Pa<sub>3</sub>Al (110) (I4/mmm, No. 139) | r2SCAN+rVV10 | work function: 3.68 eV
CaYSi<sub>2</sub> (120) (Pmn2<sub>1</sub>, No. 31) | r²SCAN | work function: 3.52 eV
Ni<sub>2</sub>Si (101) (Pnma, No. 62), no spin | r²SCAN | work function: 4.95 eV [measured: Ni2Si (Pnma): work function 4.79 eV (polycrystal)]
PtBe (210) (Pm-3m, No. 221) | r²SCAN | work function: 4.89 eV
LaAl<sub>2</sub>Ge<sub>2</sub> (10-11) (P-3m1, No. 164) | PBE | work function: 3.45 eV
CsBaPd<sub>4</sub>As<sub>4</sub> (001) (P4/mmm, No. 123) | r²SCAN | work function: 1.19 eV
BaRh2Pb2 (I4/mmm), (103) surface | PBE | work function: 3.64 eV
LaMg2Ge2 (P4/mmm), (111) surface | r²SCAN | work function: 3.82 eV